Calculated properties

- InBNP (P3m1), at 5 GPa: DFT-HSE06 unit-cell parameter a 3.307 angstrom, c-axis lattice parameter 5.619 angstrom, density 5.323 g/cm^3, average distance from each atom to its closest neighbor 1.801 angstrom, minimum first-shell coordination distance d_min of B 1.527 angstrom, longest B–neighbour distance in the first coordination sphere 1.527 angstrom
- Ti₃In (I4/mmm): DFT-HSE06 (remark: doubtful: it includes the strain energy of another functional's geometry) relative energy vs. the Pm3̄m polymorph -36.10 meV/atom
- ZrTaIr2 (Pm): SG4 DOS within ~0.2 eV of EF 0.618 states/eV per atom, mean Fermi velocity ⟨vF⟩ 3.843 10⁵ m/s
- ScGe₂SbSe₂S₃ (Cm): DFT-HSE06 volume per atom 24.6 Å^3/atom
- YPt₂NiB (P4/mmm): optB88-vdW (remark: without LO-TO splitting) highest phonon wavenumber at q = 0 (without LO–TO splitting) 498 cm^-1
- WCo3In2 (P4/mmm): DFT-r2SCAN volume per atom 14.1 Å^3/atom
- In₅AlAs₆ (P3m1): DFT-HSE06 theoretical minimum direct band gap 0.698 eV
- LuScAs₂O₈ (I4̄m2): DFT-PBEsol volume per atom 12.0 Å^3/atom
- CoGaAl₂ (Cmcm): DFT-r2SCAN λe-ph 0.287, electronic mean free path ℓ at 300 K 9.550 nm
- CuGaSn2O6 (R3): BEEF-vdW (remark: doubtful: the average over energy may be far from the value at the Fermi level itself, and can even change the other way) DOS within ~0.2 eV of EF 0.800 states/eV per atom
- Ag2CuSbSe4 (I-42m): PET-MAD-S 1.6 (machine-learned potential) second-order elastic constant C44 18.73 GPa, polycrystalline Poisson's ratio ν (Hill average) 0.377, longitudinal sound velocity vl (polycrystalline) 3.505 km s⁻¹, transverse wave speed cT in a polycrystalline solid 1.555 km s⁻¹, Debye temperature ΘD from the average sound velocity 176.9 K
- Hg₂InAlBr₄ (Cm): DFT-r2SCAN minimum optical phonon frequency ω_min at the Γ point (imaginary modes negative) 10.55 cm^-1, direction-averaged optical dielectric constant 4.844, directionally averaged long-wavelength refractive index 2.201
- MgCdZnS₃ (R3m): evGW0@PBEsol theoretical band gap 2.99 eV
- YCuC₂ (Amm2): SCAN DOS within ~0.2 eV of EF 0.204 states/eV per atom, mean Fermi velocity ⟨vF⟩ 5.579 10⁵ m/s
- Ba₂Y₂O₅ (C2/m), uniaxial ε_[100] = -4.5%, ε⊥ = 0: DFT-r2SCAN theoretical band gap 3.19 eV
- ordered Sc₀.₂₅Al₀.₇₅N (Amm2), at 4 GPa: DFT-PBEsol volume per atom 11.2 Å^3/atom